{"compound": "ordered InP0.8As0.2 (11-20) surface", "space_group": "R3m, #160", "system": "film 8.5 angstroms in thickness", "method": "AM05", "computed smallest direct gap [eV]": 1.280}
{"compound": "ordered Ga0.6Al0.4Sb", "space_group": "R3m, #160", "method": "LDA", "remark": "doubtful: the gap is so narrow that the bands may be crossed or inverted", "computed smallest direct gap [eV]": 0.032, "experiment": "Ga0.6Al0.4Sb (alloy, F-43m): band gap 1.16 eV (300 K, cast ingot, p-type 8.6e17 to 2.8e18 cm-3, optical)"}
{"compound": "wurtzite GaN", "space_group": "P63mc", "method": "HSE06@PBE", "computed smallest direct gap [eV]": 2.919, "experiment": "band gap 3.4 eV (bulk)"}
{"compound": "IrSbS (100) surface", "space_group": "Pmn21, #31", "system": "film 3.8 angstroms in thickness", "method": "HSE06", "computed smallest direct gap [eV]": 0.972}
{"compound": "ordered In0.4Ga0.4Al0.2P (010) surface", "space_group": "Imm2, #44", "system": "film 7.9 angstroms in thickness", "method": "optB88-vdW", "computed smallest direct gap [eV]": 1.499}
{"compound": "YbMg2Sb2", "space_group": "P-3m1", "system": "(0001) surface, 7.4 Å film", "method": "r2SCAN+D3(BJ)", "remark": "4f levels left out", "computed smallest direct gap [eV]": 2.156}
{"compound": "ordered Mg0.8Zn0.2O (100) surface", "space_group": "C2/m, #12", "system": "film 8.6 angstroms in thickness", "method": "GGA-PBEsol", "remark": "doubtful: the gap is so narrow that the bands may be crossed or inverted", "computed smallest direct gap [eV]": 0.127}
{"compound": "BeZnSnGeP4", "space_group": "I-4, #82", "method": "revPBE", "computed smallest direct gap [eV]": 1.364}